Simulation summary

Within r²SCAN+rVV10, Ru adatom on freestanding pristine 1H-MoS2 monolayer, biaxially stretched by 6% (at the transition state for passing through) is found to have a deformation energy of the sheet of 4.83 eV. Within r²SCAN+rVV10, one V atom on freestanding single-layer h-BN with an isolated N monovacancy (at the transition state for passing through) (remark: the top is a crossing of two electronic states) is found to have a deformation energy of the sheet of 5.81 eV. single Pb atom on freestanding 1H-MoSe2 monolayer with one Se vacancy in the top Se layer (at the transition state for passing through) was studied in r²SCAN+rVV10, where its deformation energy of the sheet equals 6.14 eV. one Mg atom on free-standing monolayer 1H-NbS2 with two S vacancies, one in each face and as close as they can be (at the transition state for passing through) was studied in rev-vdW-DF2, where its deformation energy of the sheet equals 2.30 eV. Within r²SCAN+rVV10, single W atom on freestanding 1T-PtS2 monolayer with one S vacancy in the top S layer (at the transition state for passing through) is found to have a deformation energy of the sheet of 0.35 eV. one Ni atom on substrate-free monolayer 1H-MoSe2 with a Mo-centred vacancy including three of its first-shell Se atoms (cut from the top face) (at the transition state for passing through) was studied in r²SCAN+rVV10 (remark: the top is a crossing of two electronic states), where its deformation energy of the sheet equals 0.60 eV. Within r²SCAN+rVV10, one Rh atom on free-standing monolayer 1H-MoS2 with two neighbouring S vacancies in the upper face (at the transition state for passing through) is found to have a deformation energy of the sheet of 3.90 eV. Within r²SCAN+rVV10, one Sn atom on free-standing monolayer GaS with one S vacancy in the upper face (at the transition state for passing through) is found to have a deformation energy of the sheet of 5.03 eV. one Na atom on free-standing pristine monolayer 1H-MoS2, at 2% biaxial tension (at the transition state for passing through) was studied in r²SCAN+rVV10, where its deformation energy of the sheet equals 6.30 eV. single Nb atom on suspended graphene with a hexavacancy (one C6 ring missing) whose 6 rim atoms are each saturated with one F (at the transition state for passing through) was studied in r²SCAN+rVV10, where its deformation energy of the sheet equals 2.29 eV. Within r²SCAN+rVV10, one V atom on free-standing monolayer 1H-WSe2 with two Se vacancies, one in each face and as close as they can be (at the transition state for passing through) is found to have a deformation energy of the sheet of 3.62 eV. Cs adatom on free-standing single-layer hexagonal BN with a four-atom vacancy (one N plus its three nearest neighbours) and 6 O-substituted rim atoms (at the transition state for passing through) was studied in r²SCAN+rVV10, where its deformation energy of the sheet equals 0.64 eV. Within r²SCAN+rVV10, single Ni atom on freestanding h-BN monolayer with a 21.8° tilt grain boundary of pentagon-heptagon (5-7) pairs containing B-B bonds (at the transition state for passing through) is found to have a deformation energy of the sheet of 3.97 eV. Within r²SCAN+rVV10, single Hf adatom on a free-standing pristine 1T-PtS2 monolayer (at the transition state for passing through) is found to have a deformation energy of the sheet of 7.71 eV. one Re atom on free-standing pristine monolayer h-BN (at the transition state for passing through) was studied in r²SCAN+rVV10, where its deformation energy of the sheet equals 11.84 eV. one Sb atom on free-standing monolayer 1H-TaS2 with O in place of one S of the upper face (at the transition state for passing through) was studied in rev-vdW-DF2, where its deformation energy of the sheet equals 5.80 eV. Within r²SCAN+rVV10, one Na atom on free-standing monolayer 1H-MoTe2 with one Te vacancy in the upper face (at the transition state for passing through) is found to have a deformation energy of the sheet of 3.25 eV. Within r²SCAN+rVV10, single Sn atom on freestanding h-BN monolayer with a 21.8° tilt grain boundary of pentagon-heptagon (5-7) pairs containing N-N bonds (at the transition state for passing through) is found to have a deformation energy of the sheet of 10.04 eV. single Nb atom on freestanding 1H-TaS2 monolayer with one S vacancy in the top S layer (at the transition state for passing through) was studied in rev-vdW-DF2, where its deformation energy of the sheet equals 3.78 eV. lone tungsten atom on a free-standing one-layer 1H-WS2 membrane with a top-side S vacancy dimer (at the transition state for passing through) was studied in r²SCAN+rVV10, where its deformation energy of the sheet equals 5.68 eV. Within r²SCAN+rVV10, one Sn atom on free-standing monolayer 1H-MoS2 with O substituting both S atoms of one column (at the transition state for passing through) is found to have a deformation energy of the sheet of 7.44 eV. one He atom on free-standing monolayer 1H-MoS2 with one Mo vacancy (at the transition state for passing through) was studied in r²SCAN+rVV10, where its deformation energy of the sheet equals 0.48 eV and its net spin moment equals 0.00 μB. Within r²SCAN+rVV10, W adatom on freestanding pristine 1H-WSe2 monolayer, biaxially stretched by 2% (at the transition state for passing through) (remark: the top is a crossing of two electronic states) is found to have a deformation energy of the sheet of 0.66 eV. single Sn atom on freestanding 1H-WS2 monolayer with one S vacancy in the top S layer (at the transition state for passing through) was studied in r²SCAN+rVV10, where its deformation energy of the sheet equals 8.29 eV. Sr single atom on defective free-standing 1H-WS2 monolayer with one missing W atom (at the transition state for passing through) was studied in r²SCAN+rVV10, where its deformation energy of the sheet equals 2.59 eV. Within r²SCAN+rVV10, one Ru atom on substrate-free monolayer 1H-WSe2 with a W-centred vacancy including three of its first-shell Se atoms (cut from the top face) (at the transition state for passing through) is found to have a deformation energy of the sheet of 1.20 eV. Li adatom on freestanding pristine 1H-MoS2 monolayer, biaxially stretched by 4% (at the transition state for passing through) was studied in r²SCAN+rVV10, where its deformation energy of the sheet equals 2.35 eV. single scandium adatom on suspended monolayer WSe2 (1H polytype) without defects (at the transition state for passing through) was studied in r²SCAN+rVV10, where its deformation energy of the sheet equals 6.16 eV. Within r²SCAN+rVV10, single V adatom on a free-standing pristine 1T-TiS2 monolayer (at the transition state for passing through) is found to have a deformation energy of the sheet of 4.52 eV. Within r²SCAN+rVV10, single molybdenum adatom on suspended monolayer WSe2 (1H polytype) without defects (at the transition state for passing through) is found to have a deformation energy of the sheet of 7.03 eV. Within r²SCAN+rVV10, one Hf atom on freestanding single-layer h-BN with an isolated B monovacancy (at the transition state for passing through) is found to have a deformation energy of the sheet of 1.88 eV. one Ru atom on free-standing monolayer h-BN with a six-atom hole (one ring) whose 6 rim atoms each carry one H (at the transition state for passing through) was studied in r²SCAN+rVV10, where its deformation energy of the sheet equals 4.54 eV.